DD-PBE0 on HSE06 geometries gives Os_Ti in rutile TiO₂ (charge -1, spin 1/2, about C2h symmetry, nucleus: Ti with 6 O at 1.93 to 2.03 Å, 3.58 Å from the atom with the most spin, mean of 4 alike) a net spin on the atom (in its Voronoi cell) of 0.013 electrons.

r²SCAN+rVV10 predicts that the band of the antisymmetric C-H stretch of CH3 bonded to Pt (6 modes per cell) at the reacting site after the step Pt(MeCp)Me3 → C9H15Pt* + H* (Pt(MeCp)Me3 dissociates at a C-H bond of the ring's methyl) on Ir(111), with a quarter layer of O in fcc hollows (2×2) (1.0 nm² cell) (remark: such values missed their lab check in r2SCAN+rVV10; the product may have lower forms) has a harmonic wavenumber (intensity-weighted mean) of 3112 cm-1, an anharmonic wavenumber (Morse estimate) of 2982 cm-1 and a harmonic wavenumber with D in place of H of 2307 cm-1.

PBEsol on HSE06 geometries predicts that W_Ga in alpha-GaN (charge +2, spin 1/2, about Cs symmetry, nucleus: N with 1 W at 1.93 Å and 3 Ga at 2.01 to 2.03 Å, 1.93 Å from the atom with the most spin) has an isotropic ¹⁴N hyperfine coupling a of -2.17 MHz, an axial ¹⁴N hyperfine coupling b (A∥ = a + 2b) of 2.00 MHz, a quadrupole coupling eQVzz/h of ¹⁴N of 0.69 MHz and a net spin on the atom (in its Voronoi cell) of 0.050 electrons.

HSE06 gives Y on Zr's site next to a vacancy of O in ZrSiO4 [I41/amd] (in its lowest form at each charge) (remark: not checked against measurements) a lowest principal value of the elastic dipole (positive if it expands the crystal) (charge -1, Fermi level at the valence band top) of 2.9 eV, a middle principal value of the elastic dipole (positive if it expands the crystal) (charge -1, Fermi level at the valence band top) of 7.3 eV and a highest principal value of the elastic dipole (positive if it expands the crystal) (charge -1, Fermi level at the valence band top) of 8.1 eV.